{"compound": "Al2PAs", "space_group": "R3m", "system": "+1.2% shear strain between [0001] and [1-100]", "method": "BLYP", "calculated smallest direct gap [eV]": 1.940}
{"compound": "MgZn5S6", "space_group": "Pmm2", "method": "PBEsol", "static k value": 8.6}